amorphous-phase Ru<sub>72</sub>Si<sub>18</sub>O<sub>10</sub>, liquid-quenched
functional: DFT (PBEsol)
remark: its elements have begun to separate, so it may depend on the cell's size; a learned potential made the glass
shortest d(O–O): 2.31 Å
smallest distance between oxygen and silicon atoms: 1.57 Å
smallest distance between oxygen and ruthenium atoms: 1.96 Å
shortest d(Si–Si): 2.50 Å
smallest distance between silicon and ruthenium atoms: 2.26 Å
shortest d(Ru–Ru): 2.37 Å